delta-AuSn [P6_3/mmc] (+2% biaxial strain in (0001), no Poisson relaxation) was studied in HSEsol, where its mean density of states in a window of roughly ±0.2 eV centred on E_F equals 0.299 states/eV per atom and its mean Fermi velocity ⟨v_F⟩ equals 12.97 10⁵ m/s.
Within GGA-PBEsol, MgSn3N4 [Pm-3m] is found to have an enthalpy of formation of 0.08 eV/atom.
VFeCoGa [F-43m] (uniaxial strain ε = -0.8% along [001]) was studied in GGA-PBEsol, where its calculated density equals 8.614 g/cm³, its mean nearest-neighbour distance equals 2.452 Å, its min. V–1NN distance equals 2.452 Å, its distance from V to its farthest first-shell neighbor equals 2.452 Å and its average transverse strain equals 0.359 %.
Within GGA-PBEsol, Sc2AsTe [R-3m] is found to have an average volume per atom of 22.1 Å3/atom.
Tl3Ga3Se4Te2 [Cm] was studied in PET-MAD-S 1.6+D3(BJ) (machine-learned potential), where its enthalpy of formation equals -0.40 eV/atom.
RbMgAuTe2 [I-4m2] was studied in PBEsol+D3(BJ) (remark: without LO-TO splitting), where its highest Γ-point phonon frequency equals 275 cm^-1.
Within rev-vdW-DF2, Zn2In2S5 [R3m] (remark: doubtful: the gap is so narrow that the bands may be crossed or inverted) is found to have a theoretical minimum direct energy gap of 0.040 eV. In the lab, it shows a band gap of 2.5 eV (IIIa, 300 K, direct, E perpendicular to c, reflection).
BiMoN3 [Ama2] was studied in evGW0@r²SCAN, where its theoretical E_gap equals 1.26 eV.
Within HSE06 hybrid DFT, UCo2Ni2In [P-4m2] (remark: doubtful: it includes the strain energy of another functional's geometry) is found to have an enthalpy of formation of 0.10 eV/atom.
Within DFT-LDA, MoSe2 [P-6m2] (at 1 GPa) is found to have an electron effective mass of 0.61 m0. Experimentally, MoSe2 (P63/mmc) has an electron mass of 0.8 m_e (monolayer).
Within r2SCAN meta-GGA, Cs2SeS2 [Cmc21] (-3% uniaxial strain along [001]) is found to have a hole effective mass m_h* harmonically averaged over directions of 3.125 m0, a strain energy per atom of 2.031 meV per atom and an axial stress under uniaxial loading (tensile positive) of -0.572 GPa.
Within SevenNet-l3i5 (machine-learned potential), Zr4C2SO [R-3m] is found to have a min. optical phonon freq. at Γ (imag. as negative) of 66.59 cm^-1.